Formula; Case; Functional; Remark; Quadrupole coupling C_Q of ¹⁷O [MHz]; Field-gradient asymmetry η
underdense amorphous InGaZnO4 of density 5.24 g/cm³; "O atom (neighbours Ga at 1.75 Å (which has 3 O), Zn at 1.98 Å (5 O), Zn at 2.01 Å (4 O); 3.06 Å from the defect) at an O vacancy (charge +2; the missing O was bonded to 2 Ga and 1 Zn; nearest metals Ga at 2.3 Å, Ga at 2.8 Å, Zn at 3.4 Å and In at 4.0 Å)"; HSE06 on r²SCAN geometries; "such values missed their lab check; a learned potential made the glass"; -5.56; 0.77